Calculated properties

Compound & Space group & Theory & Cell volume per atom [Å³/atom] \\
\hline
W$_3$SiC & Cmcm, orthorhombic & r2SCAN & 13 \\
BiCO$_3$ & R3m, rhombohedral & rev-vdW-DF2 & 14 \\
CsB$_2$PO$_6$ & Pna2$_1$, orthorhombic & r2SCAN & 15 \\
CdZn$_7$Se$_8$ & F$\bar{4}$3m, cubic & r2SCAN & 23 \\
Ti$_2$MoC$_2$N & P$\bar{3}$m1, trigonal & r2SCAN & 10 \\
YThB$_5$ & C2/c, monoclinic & r2SCAN & 13 \\
NiO2 & Pbcn & r2SCAN+U+rVV10 & 9 \\
CoAl(BO3)2 & R-3 & r2SCAN+U+rVV10 & 8 \\